Calculated properties

## AuAgCa3 in Pm
r2SCAN meta-GGA results
states at the Fermi level per eV per atom of its element (Ca 3d): 0.50
states at the Fermi level per eV per atom of its element (Ag 4d): 0.021
states at the Fermi level per eV per atom of its element (Au 5d): 0.030

## Cu2Si in C2/m
r2SCAN meta-GGA results
volume: 12.2 Å³/atom